First-principles data

GeSiO4 (Cmmm), +3% (001) biaxial strain / GW (G0W0 from LDA) / theoretical VBM–CBM gap 5.03 eV
Al6Cu3Ni (P3m1) / GGA-PBE / formation enthalpy -0.29 eV atom⁻¹